DFT results

crystal, space group, case, theory, median phonon MFP for thermal transport [nm], median group velocity of heat-carrying phonons [km s⁻¹], median lifetime of heat-carrying phonons [ps]
tetragonal BaNd2ZnO5, I4/mcm, at 300 K, r2SCAN, 18, 2.6, 6.5
orthorhombic LaBS3, Pna21, at 600 K, r2SCAN, 14, 2.5, 4.4